With r²SCAN, we obtain for the perfect screw dislocation in Ge (Fd-3m) (Burgers vector 1/2⟨110⟩, line along ⟨110⟩, core structure: shuffle set, in the middle of a six-membered ring, dipole array with cores 19 Å apart) (remark: not checked against measurements) a prelogarithmic elastic factor of 0.419 eV/Å and an excess volume per unit length of 2.0 Å³/Å.
Calculations on the full screw dislocation in cubic gallium arsenide (GaAs) (#216) (Burgers vector 1/2⟨110⟩, line along ⟨110⟩, core structure: glide set, reconstructed with a double period, dipole array with cores 20 Å apart) with r²SCAN (remark: not checked against measurements) yield a prelogarithmic elastic factor of 0.358 eV/Å and an excess volume per unit length of 2.9 Å³/Å.
With r²SCAN, we obtain for the Frank partial of vacancy type in ZnTe (F-43m) (Burgers vector 1/3⟨111⟩, line along ⟨110⟩, fault plane (111), lowest core structure found, dipole array with cores 20 Å apart) (remark: not checked against measurements) a prelogarithmic elastic factor of 0.228 eV/Å and an excess volume per unit length (mean of the Te and Zn cores) of 4.1 Å³/Å.
With r²SCAN, we obtain for the 90° Shockley partial dislocation on the basal plane in hexagonal zinc oxide (ZnO) (#186) (b = 1/3⟨1-100⟩, line direction ⟨11-20⟩, slip plane (0001), lowest-energy core structure found, dislocation dipole array with core separation 15 Å) (remark: not checked against measurements) a prelogarithmic elastic factor of 0.120 eV/Å and an excess volume per unit length (mean of the O and Zn cores) of 0.5 Å³/Å.
Calculations on the 90° Shockley partial dislocation on the basal plane in hexagonal indium nitride (InN) (#186) (b = 1/3⟨1-100⟩, line direction ⟨11-20⟩, slip plane (0001), lowest-energy core structure found, dislocation dipole array with core separation 12 Å) with r²SCAN (remark: not checked against measurements) yield a prelogarithmic elastic factor of 0.177 eV/Å and an excess volume per unit length (mean of the In and N cores) of 0.0 Å³/Å.
Calculations on the full screw dislocation in cubic silicon carbide (SiC) (#216) (Burgers vector b = 1/2⟨110⟩, ξ = ⟨110⟩, lowest-energy core configuration among those tried, dipole supercell, d_core–core = 15 Å) with r²SCAN (remark: not checked against measurements) yield a prelogarithmic elastic factor of 0.899 eV/Å and an excess volume per unit length of 2.3 Å³/Å.